(101) surface of α-cristobalite SiO2 with a single-silanol density of 4.9 nm⁻², surface O atom (bonded to Si, and to Sb of the adsorbate; 0.4 Å below the adsorbate-free surface's top heavy atom) beside the adsorbed product of the step O-SbCl2* + Se(SiMe3)2 → O-SbCl(Se(SiMe3))* + SiMe3Cl (earlier: SbCl3 binds at O-H and loses Cl as HCl), surface coverage 0.61 nm⁻²; r2SCAN ΔSCF on r2SCAN+rVV10 geometries (remark: its lab check passed, but had no case like this; the product may have lower forms; less sure, as electrons probably drifted into a level that the hole pulls down); BE(O 1s) relative to E_vac of the surface prior to adsorption (single-line experimental calibration) 536.80 eV; oxygen 1s core-electron binding energy shift (ΔCEBE) from the same level in the substrate -1.17 eV; O 1s final-state shift vs. the substrate line -0.84 eV
a-Al2O3 with F coverage of 7.2 nm⁻², O atom (bonded to C, and to Al of the surface) of intact adsorbed CO2, surface coverage 0.90 nm⁻²; PBEsol ΔSCF on r2SCAN+rVV10 geometries (remark: its lab check passed, but had no case like this; one small patch, and a learned potential made the glass; the surface is metastable, as it has a lower form); BE(O 1s) relative to E_vac of the surface prior to adsorption (single-line experimental calibration) 542.41 eV; oxygen 1s core-electron binding energy shift (ΔCEBE) from the same level in the substrate 4.67 eV
hydroxylated monoclinic HfO2(-111), with 2.3 terminal OH and 2.3 bridging OH per nm², O atom (in C8H20N2OTa; bonded to H and Ta, and to Hf of the surface) of the adsorbed product of the step O-Ta(NtBu)(NEt2)2* + H2O → O-Ta(NtBu)(NEt2)(OH)* + HNEt2 (earlier: Ta(NtBu)(NEt2)3 binds at O-H and loses NEt2 as HNEt2), coverage 0.76 per nm²; HSE06 ΔSCF on r2SCAN+rVV10 geometries (remark: its lab check passed, but had no case like this; the product may have lower forms); BE(O 1s) relative to E_vac of the surface prior to adsorption (single-line experimental calibration) 537.20 eV; oxygen 1s core-electron binding energy shift (ΔCEBE) from the same level in the substrate 2.00 eV
hydroxylated wurtzite ZnO(10-10), with 3.0 terminal OH, 3.0 bridging OH and 3.0 H2O per nm², surface O atom (bonded to H and Zn, and to Al of the adsorbate; accepting an H bond from O; 0.1 Å above the adsorbate-free surface's top heavy atom) beside the adsorbed product of the step O-H* + AlMe3 → O-AlMe2* + CH4, coverage 0.75 per nm²; PBEsol ΔSCF on r2SCAN+rVV10 geometries (remark: its lab check passed, but had no case like this; the product may have lower forms); BE(O 1s) relative to E_vac of the surface prior to adsorption (single-line experimental calibration) 537.08 eV; oxygen 1s core-electron binding energy shift (ΔCEBE) from the same level in the substrate 2.03 eV